{"compound": "In3AlGa2P3Sb3", "space_group": "No. 159", "method": "N12", "formation energy [eV/atom]": -0.1}